Calculations on Zn3B4O9 in Cmm2 with a calculation of effective masses (r2SCAN on HSE06's structure, without spin-orbit coupling) yield a holes' distance to the next band at their edge of 0.15 eV. Calculations on BeSiN2 in Pca21 with a calculation of effective masses (r2SCAN on HSE06's structure, without spin-orbit coupling) yield a holes' distance to the next band at their edge of 0.02 eV. With r2SCAN, we obtain for monoclinic SrCaNd2Ga2O8 in P21 a holes' distance to the next band at their edge of 0.00 eV. Calculations on monoclinic BeGaSiN3 in Cc with a calculation of effective masses (r2SCAN on HSE06's structure, without spin-orbit coupling) yield a holes' distance to the next band at their edge of 0.01 eV. With a calculation of effective masses (r2SCAN on HSE06's structure, without spin-orbit coupling), we obtain for rhombohedral Tm2(CN2)3 in R-3c a holes' distance to the next band at their edge of 0.09 eV. With a calculation of effective masses (r2SCAN on HSE06's structure, without spin-orbit coupling), we obtain for monoclinic MgGaSiN3 in P21 a holes' distance to the next band at their edge of 0.11 eV. Calculations on tetragonal SiC in P42/mnm with a calculation of effective masses (r2SCAN on HSE06's structure, without spin-orbit coupling) yield a holes' distance to the next band at their edge of 0.35 eV. With r2SCAN, we obtain for DyLuCu2O4 in R-3m a holes' distance to the next band at their edge of 0.02 eV. With r2SCAN, we obtain for Mg8Zn3GaSe12 in Cm a holes' distance to the next band at their edge of 1.53 eV, a holes' least distance to the next band, among the states near their edge of 1.41 eV and a distance from the holes' edge to the other spin's of 0.00 eV. Calculations on orthorhombic AgAl3AsPS2 in Pmc21 with r2SCAN yield a holes' distance to the next band at their edge of 0.09 eV, a holes' least distance to the next band, among the states near their edge of 0.06 eV and a distance from the holes' edge to the other spin's of 0.00 eV. With a calculation of effective masses (r2SCAN on HSE06's structure, without spin-orbit coupling), we obtain for orthorhombic Cd3B4O9 in Cmm2 a holes' distance to the next band at their edge of 0.07 eV. Calculations on orthorhombic Be2Si3CN4 in F222 with a calculation of effective masses (r2SCAN on HSE06's structure, without spin-orbit coupling) yield a holes' distance to the next band at their edge of 0.06 eV.